Calculated properties

* interstitial O near the interface of monoclinic HfO2(001) on amorphous SiO2, 5.5 Å into the amorphous SiO2 from interface 1, bonded to 1 O at charge +2, bonded to 2 Si at charge -2: DFT-r2SCAN (remark: one site in one model; shallow levels aren't counted; includes a wider rearrangement of the stack; the defect moves or rebonds away from this site; its depth differs with its charge) preferred charge state with E_F at the top of the valence band of monoclinic HfO2 2 e, most stable charge state with the Fermi level at the conduction-band minimum of monoclinic HfO2 -2 e